First-principles data

At the DFT-r2SCAN level, tetragonal rubidium strontium titanium oxide Rb2SrTi2O6 (I4/mmm) shows a density of 4.44 g/cm³, an energy above competing phases of 62 meV/atom and a cohesive energy of 5.64 eV/atom.

At the DFT-r2SCAN level, tetragonal CuMg4Zn4Be6AlTe16 (I-4) shows a density of 4.84 g/cm³, an energy above competing phases of 42 meV/atom and a cohesive energy of 3.07 eV/atom.

According to DFT-r2SCAN, ZnBeF4 (Cmcm) has a density of 3.81 g/cm³, an energy above competing phases of 34 meV/atom and a cohesive energy of 4.48 eV/atom.

At the DFT-r2SCAN level, Sr2TaO3N (Immm) shows a density of 6.76 g/cm³, an energy above competing phases of 46 meV/atom and a cohesive energy of 6.30 eV/atom.